Simulation summary

Within revTPSS, an atomically thin sheet of β-TeI (1-layer-thick film) is found to have an E_vac − E_VBM of 5.91 eV. Within r2SCAN+D3(BJ), an atomically thin sheet of Cl6 Na2 Zr1 (R-3) (3 layers thick) is found to have an E_vac − E_VBM of 8.42 eV. Within r²SCAN, the In2 Te3 Zr1(010) surface (C2/m) (12.8 Å slab) is found to have an E_vac − E_VBM of 4.61 eV. Within r²SCAN, the Cd2 F5 K1(100) surface (Immm) (8.7 Å slab) is found to have an E_vac − E_VBM of 7.13 eV.